With vdW-DF-cx, we obtain for Ni3Sb (space group Pm-3m) a bulk modulus B_0 of 193 GPa.